Calculated properties

With r²SCAN, we obtain for Si solute at the Σ9 (111)/(-1-15)[1-10] asymmetric tilt GB in fcc Cu (1.00 nm² per solute atom) (remark: only its sign was checked against measurements) a Rice-Wang embrittlement energy per solute atom, signed negative for embrittlers and positive for cohesion enhancers, solute not redistributed after cleavage of -0.15 eV and a segregation-induced change in ideal work of fracture per unit area, solute staying at its as-cleaved site of -0.02 J/m².
With r²SCAN, we obtain for Nb solute at the fcc Rh Σ5 (001) twist grain boundary (0.72 nm² per solute atom) (remark: only its sign was checked against measurements) a Rice-Wang embrittlement energy per solute atom, signed negative for embrittlers and positive for cohesion enhancers, solute at its lowest-energy site on either fracture surface of -0.23 eV and a Δ(2γ_int), solute at its most stable site on either fracture surface of -0.05 J/m².
With RPBE, we obtain for Mn substituting for Al at the coincidence interface of RuAl(110) with Ta-terminated WC-type TaN(0001) (one solute atom per 1.51 nm², matched at 6:10 surface cells, rotated by 24.7°, TaN strained by 1.6% and -0.5%) (remark: the same calculation in r2SCAN missed its lab check; an idealized interface, with no sites tried inside the TaN; the conductor would break within itself first) an effect of solute on work of separation, per solute atom, Rice-Wang (positive = cohesion-enhancing, negative = embrittling), RuAl-side fracture surface carrying the solute of -0.03 eV.
With RPBE, we obtain for Y at the Σ5 (001) twist grain boundary in bcc Mo (0.99 nm² per solute atom) (remark: only its sign in r2SCAN was checked against measurements) a Rice-Wang embrittlement energy per solute atom, signed negative for embrittlers and positive for cohesion enhancers, solute at its lowest-energy site on either fracture surface of -2.18 eV.
Calculations on substitutional Co on an Mo site at the coincidence interface between tetragonal MoSi2(110) and Si-terminated cubic 3C-SiC(111) (interfacial solute density of one atom per 0.71 nm², 4:9 surface cells in coincidence at 0.1°, SiC side strained by -2% and -2.3%) with r²SCAN (remark: this method missed its lab check; an idealized interface, with no sites tried inside the SiC; includes a transfer of charge that parted faces wouldn't have) yield an effect of solute on work of separation, per solute atom, Rice-Wang (positive = cohesion-enhancing, negative = embrittling), SiC-side fracture surface carrying the solute of 2.06 eV and a ΔW_sep/A, solute on the SiC fracture surface of 0.47 J/m².
With RPBE, we obtain for Ga solute atom at the [001] symmetric tilt Σ5 (310) grain boundary in face-centred cubic Al (1.01 nm² per solute atom) (remark: only its sign in r2SCAN was checked against measurements) a Rice-Wang embrittlement energy per solute atom, signed negative for embrittlers and positive for cohesion enhancers, solute not redistributed after cleavage of -0.36 eV.
With RPBE, we obtain for Co at the Rh(111)/TiN(001) coincidence interface (interfacial solute density of one atom per 1.00 nm², 16:11 surface cells in coincidence at 4.3°, TiN side strained by 2.4% and -0.8%) (remark: the same calculation in r2SCAN missed its lab check; an idealized interface, with no sites tried inside the TiN) a Δ(2γ_int) per solute atom in the Rice-Wang model, solute on the Rh fracture surface (negative = embrittling) of -0.05 eV.
Calculations on Ti substituting for Si at the coincidence interface of Si-terminated CoSi2(111) with Si-terminated 3C-SiC(111) (one solute atom per 1.10 nm², matched at 9:13 surface cells, rotated by 13.9°, SiC strained by 1.5% and 1.5%) with r²SCAN (remark: this method missed its lab check; an idealized interface, with no sites tried inside the SiC) yield an effect of solute on work of separation, per solute atom, Rice-Wang (positive = cohesion-enhancing, negative = embrittling), CoSi2-side fracture surface carrying the solute of 0.25 eV and a ΔW_sep/A, solute on the CoSi2 fracture surface of 0.04 J/m².
With r²SCAN, we obtain for C at the Ir(111)/TiN(111) coincidence interface with N-terminated TiN (interfacial solute density of one atom per 1.02 nm², 16:13 surface cells in coincidence at 13.9°, TiN side strained by 0.8% and 0.8%) (remark: this method missed its lab check; an idealized interface, with no sites tried inside the TiN) a Δ(2γ_int) per solute atom in the Rice-Wang model, solute on the Ir fracture surface (negative = embrittling) of -0.52 eV and a change in work of separation per area for cleavage that leaves the solute on iridium of -0.08 J/m².
With RPBE, we obtain for ruthenium substituted for silicon at the coincidence interface between silicon-terminated CoSi2(111) and nitrogen-terminated WC-structured TaN(0001) (interfacial solute density of one atom per 0.86 nm², 7:12 surface cells in coincidence at 10.9°, TaN side strained by -2.2% and -2.2%) (remark: the same calculation in r2SCAN missed its lab check; an idealized interface, with no sites tried inside the TaN; a lower structure may exist; the clean interface may be only metastable; the conductor would break within itself first; the fracture surfaces are metastable) an effect of solute on work of separation, per solute atom, Rice-Wang (positive = cohesion-enhancing, negative = embrittling), CoSi2-side fracture surface carrying the solute of -0.10 eV.
With GGA-PBEsol, we obtain for tantalum at the coincidence-lattice interface between the (111) face of Cu and the (0001) face of Ti (A = 0.66 nm² per solute, coincidence lattice of 4:3 surface meshes, azimuthal rotation 30°, Ti strained by -0.6% and -0.6%) (remark: the same calculation in r2SCAN missed its lab check; an idealized interface, with no sites tried inside the Ti; the conductor would break within itself first) a Δ(2γ_int) per solute atom in the Rice-Wang model, solute on the Cu fracture surface (negative = embrittling) of 0.37 eV.
Calculations on substitutional Ru on Ni sites at the NiAl(110)/O-terminated α-quartz SiO2(0001) coincidence interface (interfacial solute density of one atom per 1.74 nm², 15:8 surface cells in coincidence at 30°, SiO2 side strained by 2.9% and 0.8%) with r²SCAN (remark: this method missed its lab check; an idealized interface, with no sites tried inside the SiO2; the partner has distorted; the fracture surfaces are metastable; the conductor would break within itself first; the bare oxygen-rich face may have a lower form) yield an effect of solute on work of separation, per solute atom, Rice-Wang (positive = cohesion-enhancing, negative = embrittling), NiAl-side fracture surface carrying the solute of 0.01 eV and a ΔW_sep/A, solute on the NiAl fracture surface of 0.00 J/m².
Calculations on interstitial hydrogen (H) at the coincident interface between Ti(0001) and tetragonal MoSi2(110) (A = 0.71 nm² per solute, coincidence lattice of 4:9 surface meshes, azimuthal rotation 0.1°, Ti strained by 2.8% and 2.5%) with GGA-PBEsol (remark: the same calculation in r2SCAN missed its lab check; an idealized interface, with no sites tried inside the Ti; the conductor would break within itself first) yield a Δ(2γ_int) per solute atom in the Rice-Wang model, solute on the Ti fracture surface (negative = embrittling) of -0.43 eV.
With GGA-PBEsol, we obtain for Na segregated to the coincidence interface between Mo(001) and TiN(001) (interfacial solute density of one atom per 0.79 nm², 8:9 surface cells in coincidence at 45°, TiN side strained by -0.7% and -0.7%) (remark: the same calculation in r2SCAN missed its lab check; an idealized interface, with no sites tried inside the TiN) an effect of solute on work of separation, per solute atom, Rice-Wang (positive = cohesion-enhancing, negative = embrittling), TiN-side fracture surface carrying the solute of -1.06 eV.
With RPBE, we obtain for C substituting for Si at the metastable form of the coincidence interface of Si-terminated NiSi2(111) with N-terminated TiN(111) (interfacial solute density of one atom per 0.88 nm², 7:12 surface cells in coincidence at 10.9°, TiN side strained by -2.8% and -2.8%) (remark: the same calculation in r2SCAN missed its lab check; an idealized interface, with no sites tried inside the TiN; the clean interface may be only metastable; the conductor would break within itself first; the fracture surfaces are metastable) an effect of solute on work of separation, per solute atom, Rice-Wang (positive = cohesion-enhancing, negative = embrittling), TiN-side fracture surface carrying the solute of -1.26 eV.
With r²SCAN, we obtain for substitutional Cu on a Mo site at the tetragonal MoSi2(110)/bcc Ta(110) coincidence interface (A = 1.06 nm² per solute, coincidence lattice of 3:7 surface meshes, azimuthal rotation 24.7°, Ta strained by 1.4% and -3.1%) (remark: this method missed its lab check; an idealized interface, with no sites tried inside the Ta; the conductor would break within itself first) a Δ(2γ_int) per solute atom in the Rice-Wang model, solute on the Ta fracture surface (negative = embrittling) of -0.16 eV and a change in work of separation per area for cleavage that leaves the solute on tantalum of -0.02 J/m².